## hexagonal WNi2 in P6/mmm, #191
EAM (force field) results
bulk modulus: 174 GPa